SrCm₂F₈ (C2/m, monoclinic) | DFT-r2SCAN | hole effective mass at 2° from the a axis 11 m0